Computed values

BaSr2Ca3 (P4/mmm, no. 123), Mg(Sr), 1 in 8 | rev-vdW-DF2 | density of states within about 0.4 eV of the Fermi level: 1.442 states/eV per atom
Hf2Ti6C5 (Cm, no. 8), Ta(Hf) (4-fold site), 1 in 4 | HSE06 hybrid DFT | density of states within about 0.4 eV of the Fermi level: 0.320 states/eV per atom
Y3InS (Cmcm, no. 63), Se(S), 1 in 6 | HISS | density of states within about 0.4 eV of the Fermi level: 0.581 states/eV per atom
PdAuBi6 (R-3) | WC | density of states within about 0.4 eV of the Fermi level: 0.495 states/eV per atom
Yb2SnGe2 (P4/mbm, no. 127), Ge(Sn)⁰, 30-atom cell | r2SCAN meta-GGA (remark: doubtful: the average over energy may be far from the value at the Fermi level itself, and can even change the other way) | density of states within about 0.4 eV of the Fermi level: 4.339 states/eV per atom
Fe3Pt (Pm-3n), Au substituting for Pt, 1 in 8 | MS-PBEl | density of states within about 0.4 eV of the Fermi level: 0.548 states/eV per atom | spin polarisation near the Fermi level: -43.86 % | net spin moment of the cell: 71.05 μB | largest spin moment on one atom: 2.849 μB
Nb3S4 (P-3m1), Mo substituting for Nb (site 1 of 2), 1 in 12 | rVV10 | density of states within about 0.4 eV of the Fermi level: 0.369 states/eV per atom
L12 ZrAl3 (Pm-3m) | DFT (PBEsol) | density of states within about 0.4 eV of the Fermi level: 0.428 states/eV per atom